crystal & space group & case & method & calculated E_gap [eV] \\
\hline
Pd3AuBi6Sb2 & R-3 & (0001) surface, 11.9 Å film & DFT-HSE06 & 0.00 \\
rhombohedral Pt2Ag3(10-11) slab & R-3m, rhombohedral & 9.6 Å film & MS-PBEl & 0.00 \\
orthorhombic MnFe3Co2(010) slab & Cmmm, orthorhombic & 6.0 Å film & DFT-HSE06 & 0.00 \\
trigonal Hg2Zn2SeTe3 & P3m1, trigonal & - & HSEsol & 0.21 \\